Calculated properties

Nb3Ru4Zn [I4/mmm, tetragonal] by r²SCAN -> atomic volume 15 A^3/atom
AuIn3PtSc3 [P-6, hexagonal] by r²SCAN (remark: metallic, and in good metals electrons carry most of the heat) -> bulk/shear modulus ratio 2.04, longitudinal wave speed c_L 4.23 km/s, transverse speed of sound 2.30 km/s, mean acoustic wave velocity 2.57 km/s, Θ_D 278 K, κ_min 0.65 W/(m K)
Y2Zn [I4/mmm, tetragonal] by r²SCAN -> computed energy band gap 0.0 eV
GaIr2Zr2 [C2/c, monoclinic] by r²SCAN -> real part ε_1 of the complex permittivity for 633 nm light 3.0, imaginary permittivity ε″ at 633 nm 22
As6Ru7Zr4 [Im-3m, cubic] by r²SCAN -> atomic volume 16 A^3/atom
Ca2Rh4AgSb3 [P-4m2] by r²SCAN -> Ca 3d projected DOS at the Fermi level (states/eV per Ca atom) 0.34, Rh 4d projected DOS at the Fermi level (states/eV per Rh atom) 0.61, Ag 4d projected DOS at the Fermi level (states/eV per Ag atom) 0.097, Sb 5s projected DOS at the Fermi level (states/eV per Sb atom) 0.039, Sb 5p projected DOS at the Fermi level (states/eV per Sb atom) 0.55
Hf4Sc3 [P63/m, hexagonal] by r²SCAN -> V_zz at the Sc nucleus 2.82 ×10²¹ V/m², EFG asymmetry parameter η at the Sc site 0.22, magnitude of the Sc quadrupole coupling constant 15.0 MHz, highest NQR transition frequency for Sc 3.20 MHz
ZrTi2Co [Cmcm] by r²SCAN -> colour parameter L* 80, CIELAB a* 0.00, b* value 0.00, CIELAB chroma 0.00